First-principles data

Formula  Symmetry  Functional  Crystallographic density Dx [g/cm^3]  E_compound − E_competing phases [meV per atom]  DOS(EF) [per eV per atom]
Pd2Te3  R-3m  optB86b-vdW  8.32  16  0.39